Calculated properties

vdW-DF-cx run on tetragonal Zr3Si2 [P4/mbm] finished: DOS near EF (about ±0.4 eV) = 0.722 states/eV per atom
LDA (VWN)+SOC run on WC-type ruthenium monoboride finished: DOS near EF (about ±0.4 eV) = 0.318 states/eV per atom
DFT-r2SCAN run on tetragonal Fe2BaC2 [I4/mmm], Al at the Fe position, substituted fraction x = 1/10 finished: DOS near EF (about ±0.4 eV) = 0.591 states/eV per atom
HSE12 run on cubic InCuNiHf [F-43m], Sc at the Hf position, substituted fraction x = 1/8 (remark: doubtful: the average over energy may be far from the value at the Fermi level itself, and can even change the other way) finished: DOS near EF (about ±0.4 eV) = 0.264 states/eV per atom
DFT-HSE06 run on trigonal AlCoHf [P31m], Ru at the Co position (9-fold site), substituted fraction x = 1/9 finished: DOS near EF (about ±0.4 eV) = 0.488 states/eV per atom
mBEEF run on tetragonal iron(II,III) oxide [I4_1/amd], Sn at the Fe position (4-fold site), substituted fraction x = 1/12 finished: DOS near EF (about ±0.4 eV) = 0.468 states/eV per atom, spin polarization near the Fermi level = -99.98 %, total spin magnetic moment of the cell = 50 μB, largest atomic spin magnetic moment = 4.011 μB
r²SCAN+SOC run on rhombohedral La3Ba5S8 [R-3m] finished: DOS near EF (about ±0.4 eV) = 0.346 states/eV per atom
DFT-PBEsol run on cubic Sn2Pd [Fm-3m], neutral Pd vacancy, supercell of 24 atoms (remark: doubtful) finished: DOS near EF (about ±0.4 eV) = 0.397 states/eV per atom
DFT-HSE06 run on orthorhombic MoTiV2O8 [Immm], P at the O position (next to 1 Mo, 1 Ti and 1 V), substituted fraction x = 1/24 finished: DOS near EF (about ±0.4 eV) = 0.015 states/eV per atom, total spin magnetic moment of the cell = 11 μB, largest atomic spin magnetic moment = 1.664 μB
HISS run on ScHf2Ga9 [P4/mmm], neutral Ga-on-Sc antisite, 48-atom cell finished: DOS near EF (about ±0.4 eV) = 0.305 states/eV per atom
DFT-r2SCAN run on triclinic Zn2Au10Sr [P-1], neutral antisite Zn on the Au sublattice (14-fold site), supercell of 26 atoms finished: DOS near EF (about ±0.4 eV) = 0.271 states/eV per atom
DFT-r2SCAN run on rhombohedral Al9Mg5 [R-3m] finished: DOS near EF (about ±0.4 eV) = 0.389 states/eV per atom
DFT-r2SCAN run on tetragonal AlPtCoIr [P4mm], Ge at the Al position, with 12.5% germanium finished: DOS near EF (about ±0.4 eV) = 0.499 states/eV per atom, spin polarization near the Fermi level = -38.55 %, total spin magnetic moment of the cell = 20.79 μB, largest atomic spin magnetic moment = 2.206 μB
DFT-PBEsol run on orthorhombic Cu2LaSb2 [Cmme], Bi at the Sb position (4-fold site), substituted fraction x = 1/12 finished: DOS near EF (about ±0.4 eV) = 0.308 states/eV per atom
DFT-r2SCAN run on HfZrTi2Si8 [Pmm2], neutral Ti vacancy (site 1 of 2), 48-atom cell finished: DOS near EF (about ±0.4 eV) = 0.231 states/eV per atom
DFT-PBEsol run on SrCu2O3 [Cmmm], Ta substituting for Sr, 1 in 6 finished: DOS near EF (about ±0.4 eV) = 0.331 states/eV per atom
DFT-PBEsol run on tetragonal HfCo2Si2 [I4/mmm], Ga at the Co position, substituted fraction x = 1/10 finished: DOS near EF (about ±0.4 eV) = 0.557 states/eV per atom
r²SCAN+D3(BJ)-ATM run on trigonal platinum ditelluride [P-3m1], Sn at the Te position, substituted fraction x = 1/18 finished: DOS near EF (about ±0.4 eV) = 0.316 states/eV per atom
DFT-PBEsol run on In4AlP4Sb [I-4m2], Se substituting for P (next to 4 In), 1 in 12 finished: DOS near EF (about ±0.4 eV) = 0.190 states/eV per atom
optB88-vdW run on cubic Fe4VTa [F-43m] (remark: doubtful) finished: DOS near EF (about ±0.4 eV) = 1.421 states/eV per atom, spin polarization near the Fermi level = -4.10 %, largest atomic spin magnetic moment = 0.879 μB
DFT-PBEsol run on orthorhombic NiPtIr2Si4 [Amm2] finished: DOS near EF (about ±0.4 eV) = 0.290 states/eV per atom
r²SCAN+rVV10 run on orthorhombic SnCuPd2 [Pmmm] finished: DOS near EF (about ±0.4 eV) = 0.439 states/eV per atom
DFT-HSE06 run on monoclinic Cu4PtIr3 [C2/m], Au at the Cu position (next to 6 Cu and 6 Ir), substituted fraction x = 1/16 finished: DOS near EF (about ±0.4 eV) = 0.756 states/eV per atom
DFT-r2SCAN run on tetragonal Ir8V [I4/mmm], neutral Ir vacancy (next to 10 Ir and 2 V), supercell of 27 atoms finished: DOS near EF (about ±0.4 eV) = 0.921 states/eV per atom